First-principles data

Formula; Symmetry; Theory; Remark; Result
cubic BaSrPbHfO₆; F-43m; MACE-MPA-0 (machine-learned potential); -; highest Γ-point phonon frequency of the simulation cell 748.1 cm^-1
rhombohedral Al₂PSb; R3m; PBE; -; highest Γ-point phonon frequency of the simulation cell 404.0 cm^-1
monoclinic AgAu₃As₄O₁₂; C2; PBE; -; highest Γ-point phonon frequency of the simulation cell 899.0 cm^-1
BaSrZrTiO6; I-4; SevenNet-0 (machine-learned potential); -; highest Γ-point phonon frequency of the simulation cell 775.6 cm^-1
MgHgS2; R3m; PET-OMAD-S (machine-learned potential); -; highest Γ-point phonon frequency of the simulation cell 331.2 cm^-1
t-Se; -; rVV10; -; highest Γ-point phonon frequency of the simulation cell 217.0 cm^-1
LaAsI6; R3; r2SCAN+rVV10; -; "highest Γ-point phonon frequency of the simulation cell 172.0 cm^-1; ΔE_mix vs. R-3 LaI₃ and R-3 AsI₃ 20.09 meV atom⁻¹"
monoclinic ZrTiSi₂O₈; Pm; PBEsol; -; highest Γ-point phonon frequency of the simulation cell 1118 cm^-1
orthorhombic Mg₂CuZnO₄; Pmmm; MACE-MPA-0 (machine-learned potential); -; highest Γ-point phonon frequency of the simulation cell 465.6 cm^-1
AlIn3Se4; P1; rVV10; -; highest Γ-point phonon frequency of the simulation cell 299.6 cm^-1
monoclinic Ge₂Sb₂Se₂TeS₂; Cm; SevenNet-0 (machine-learned potential); -; highest Γ-point phonon frequency of the simulation cell 234.9 cm^-1
CuPt-ordered Ga₂PAs; -; r2SCAN+rVV10; -; highest Γ-point phonon frequency of the simulation cell 380.8 cm^-1
normal spinel Mg₂SnO₄; Fd-3m; PBE; -; highest Γ-point phonon frequency of the simulation cell 678.0 cm^-1
tetragonal MgGeSi₂N₄; I-4; LDA; doubtful; highest Γ-point phonon frequency of the simulation cell 901.2 cm^-1
tetragonal Al₂AsP; P-4m2; GFN1-xTB (tight binding); -; "highest Γ-point phonon frequency of the simulation cell 388.8 cm^-1; ΔE_mix vs. F-43m AlP and F-43m AlAs -28.20 meV atom⁻¹"
gamma-Si3N4; Fd-3m; PET-MAD-S 1.6 (machine-learned potential); -; highest Γ-point phonon frequency of the simulation cell 963.7 cm^-1
Sr6N2BiSb; Fm-3m; r²SCAN; -; "highest Γ-point phonon frequency of the simulation cell 389.5 cm^-1; ΔE_mix vs. Pm-3m Sr₃NSb and Pm-3m Sr₃NBi 0.530 meV atom⁻¹"
hexagonal SnO₂; P6₂22; PBE; -; highest Γ-point phonon frequency of the simulation cell 852.9 cm^-1
antiperovskite Ca₃NBi; Pm-3m; PBE+D4; -; highest Γ-point phonon frequency of the simulation cell 298.2 cm^-1
alpha-quartz SiO₂; P3₂21; PBEsol; -; highest Γ-point phonon frequency of the simulation cell 1140 cm^-1
monoclinic AlIn₃P₂AsSb; Pm; PBEsol; -; "highest Γ-point phonon frequency of the simulation cell 367.8 cm^-1; ΔE_mix vs. Pm In₄P₂AsSb and Pm Al₄P₂AsSb 16.50 meV atom⁻¹"
tetragonal Li₄Ti₂SiGeO₁₀; P-4m2; PBEsol; -; "highest Γ-point phonon frequency of the simulation cell 935.0 cm^-1; harmonic average of the effective mass of holes over crystal directions 1.520 m_0"
monoclinic CdBrCl; Cm; PBE+D3(BJ); -; "highest Γ-point phonon frequency of the simulation cell 206.7 cm^-1; ΔE_mix vs. R-3m CdCl₂ and R-3m CdBr₂ 2.284 meV atom⁻¹"
orthorhombic CsK₂RbN₂O₁₆Br₂; C222; MACE-MPA-0 (machine-learned potential); -; highest Γ-point phonon frequency of the simulation cell 855.7 cm^-1